First-principles data

HSE06 on r2SCAN geometries predicts that an excess Co atom in non-crystalline HfSiO₄ (charge state q = +1, electron chemical potential at midgap, average over the cells' most stable sites) (remark: not checked against measurements; a learned potential made the glass) has a solution energy (against a free Co atom) of -3.06 eV.
PBEsol on rescaled r2SCAN geometries predicts that Ar trapped at a vacancy of Al in Al3Sc [Pm-3m] (Ar next to 4 Sc and 8 Al, including the vacancy's formation, Ar taken from Ar gas, removed Al referred to the pure element) (remark: not checked against measurements) has a solution energy (without zero-point energy) of 5.43 eV and a solution energy (with zero-point energy from r2SCAN) of 5.46 eV.
rev-vdW-DF2 on r2SCAN+rVV10 geometries gives one Ne atom in HfO₂ (amorphous) (lowest-energy solute site in one amorphous cell, centred 2.33 Å from the nearest atom of the solute-free host, minimum solute–host separation r(Ne–O) = 2.44 Å) (remark: not checked against measurements; a learned potential made the glass; bonds of the glass change; a structure isn't fully relaxed) a solution energy (from the free gas, negative if bound) of 0.55 eV.
PBEsol on r2SCAN geometries gives an excess Cu atom in non-crystalline Ta₇₅Si₂₅ (relaxation started from the biggest holes in the network, averaged over sites) (remark: not checked against measurements; a learned potential made the glass) a solution energy (against bulk Cu) of 0.71 eV.
DD-PBE0 on r2SCAN geometries predicts that borosilicate glass with four B for every 15 Si, containing one interstitial Mo atom (charge state q = +1, electron chemical potential at midgap, average over the cells' most stable sites) (remark: not checked against measurements; the glass is a bond-switching model) has a solution energy (against a free Mo atom) of -1.83 eV.
HSE06 on r2SCAN geometries predicts that an interstitial Cu atom in amorphous hydrogenated silicon carbonitride, a-SiCN:H, containing 39 at.% H (net charge 0, mean of per-cell minimum-energy sites) (remark: not checked against measurements; the glass is a bond-switching model) has a solution energy (against a free Cu atom) of -1.12 eV.
optB86b-vdW on r2SCAN geometries gives Ni on Ti's site in Ti5Si3 [P63/mcm] (the lowest of the inequivalent sites, rich limits set by the pure elements or spontaneous vacancies, ignoring other compounds) (remark: not checked against measurements; a lower electronic state may exist) a solution energy (Ti-rich, Ni from bulk Ni) of 0.92 eV and a solution energy (Si-rich, Ni from bulk Ni) of -0.32 eV.
r2SCAN+rVV10 predicts that one Ne atom in hybrid organosilica glass (SiCOH) with CH₂ substituted for one in four bridging oxygens (simulation cell Si₃₂C₁₆O₄₈H₃₂) (lowest-energy solute site in one amorphous cell, centred 2.33 Å from the nearest atom of the solute-free host, minimum solute–host separation r(Ne–H) = 2.45 Å) (remark: not checked against measurements; the glass is a bond-switching model) has a solution energy (from the free gas, negative if bound) of -0.13 eV and a zero-point correction to the solution energy of 0.01 eV.
optB86b-vdW on r2SCAN geometries gives Zn on Zr's site in ZrN [Fm-3m] (remark: not checked against measurements) a solution energy (against bulk Zn and bulk Zr) of 3.94 eV.
RPBE on r2SCAN geometries gives Cu(Nb) in CNb [Fm3̄m, cubic] (remark: not checked against measurements; the ideal crystal is unstable in this method) a solution energy (against bulk Cu and bulk Nb) of 4.30 eV.
PBEsol on r2SCAN geometries predicts that an excess Na atom in non-crystalline GeO₂ (charge state q = +1, electron chemical potential at midgap, average over the cells' most stable sites) (remark: not checked against measurements; a learned potential made the glass) has a solution energy (against bulk Na) of -3.21 eV and a solution energy (against a free Na atom) of -4.36 eV.
r2SCAN+rVV10 on r2SCAN geometries gives barium interstitial in methylated silica glass (SiCOH) with two methyls per three silicon atoms (charge state q = +2, electron chemical potential at midgap, average over the cells' most stable sites) (remark: not checked against measurements; the glass is a bond-switching model) a solution energy (against bulk Ba) of -2.21 eV and a solution energy (against a free Ba atom) of -4.41 eV.
PBEsol on r2SCAN geometries predicts that an extra zinc atom in a bond-switched, ordinary-density glassy SiO₂ model (charge state q = +1, electron chemical potential at midgap, average over the cells' most stable sites) (remark: not checked against measurements; the glass is a bond-switching model) has a solution energy (against bulk Zn) of 2.34 eV and a solution energy (against a free Zn atom) of 0.76 eV.
RPBE on r2SCAN geometries predicts that an excess Na atom in non-crystalline W₂C (relaxation started from the biggest holes in the network, averaged over sites) (remark: not checked against measurements; a learned potential made the glass; the glass settled further at some sites) has a solution energy (against bulk Na) of 2.68 eV.
RPBE on rescaled r2SCAN geometries predicts that H trapped at a vacancy of Al in Mo3Al [Pm-3n] (H next to 3 Mo, including the vacancy's formation, H taken from H2 gas, removed Al referred to the pure element) (remark: not checked against measurements) has a solution energy (without zero-point energy) of 3.22 eV and a solution energy (with zero-point energy from r2SCAN) of 3.26 eV.
RPBE on r2SCAN geometries predicts that Ag(Ta) in CTa [Fm3̄m, cubic] (remark: not checked against measurements) has a solution energy (against bulk Ag and bulk Ta) of 5.57 eV.